{"formula": "N2_i molecule in a-In-Ga-Zn-O at an In:Ga:Zn atomic ratio of 10:1:1", "xc": "DD-PBE0", "remark": "a learned potential made the glass; not checked against measurements; a lower hop is often missed; one hop doesn't show how mobile it is", "σ(min. single-hop Ea) over void-adjacent sites (N2 migration, q = 0) [eV]": 0.68}
{"formula": "N2_i molecule in a-In-Ga-Zn-O at an In:Ga:Zn atomic ratio of 2:1:2", "xc": "DD-PBE0", "remark": "a learned potential made the glass; not checked against measurements; a lower hop is often missed; one hop doesn't show how mobile it is", "σ(min. single-hop Ea) over void-adjacent sites (N2 migration, q = 0) [eV]": 0.68}
{"formula": "N2_i molecule in a-In-Ga-Zn-O at an In:Ga:Zn atomic ratio of 4:2:3", "xc": "HISS", "remark": "a learned potential made the glass; not checked against measurements; a lower hop is often missed; one hop doesn't show how mobile it is", "σ(min. single-hop Ea) over void-adjacent sites (N2 migration, q = 0) [eV]": 0.74}